At the GGA-PBEsol level, Ru4PtNi (Cmmm) shows a DOS near EF (about ±0.2 eV) of 0.977 states/eV per atom, a polycrystalline shear modulus in the Voigt-Reuss-Hill approximation of 169.8 GPa, a polycrystalline Young's modulus (Hill) of 428.9 GPa, a Voigt-Reuss-Hill Poisson ratio ν_VRH of 0.263, an isotropic aggregate VP of 6.195 km s⁻¹ and a transverse acoustic velocity vT in polycrystalline form of 3.513 km s⁻¹.

According to DSH+SOC, BeCdZn2Se4 (R3m) (on the lattice of BeCdZn2S4) has a computed lowest direct band-gap energy E_dir of 2.827 eV.